Computed values

| compound | symmetry | case | method | result |
|---|---|---|---|---|
| CdHg3S2TeSe | Imm2 | Imm2 order with 50% unlike pairs | sX-LDA | calculated E_g 0.0 eV |
| Pb2SnHf3O9 | Cmmm, no. 65 | - | mTASK | onset energy of strong light absorption (abs. coeff. 10/μm) 4.394 eV; power reflection coefficient at 589 nm 15.49 %; refractive index at a wavelength of 589 nm 2.298; extinction coefficient κ (λ = 589 nm) 0.000; refractive index at a wavelength of 193 nm 2.528; extinction coefficient κ (λ = 193 nm) 1.147 |
| In6AsP5 | P31m | +1.5% shear strain between [11-20] and [1-100] | HSE06 | calculated E_g 1.2 eV |
| Mg3Cu3P4 | P-43m, no. 215 | at the lattice parameters of Mg3Cu3As4 | LDA | density of electronic states g(E) within roughly 0.2 eV on either side of the Fermi level 0.515 states/eV per atom |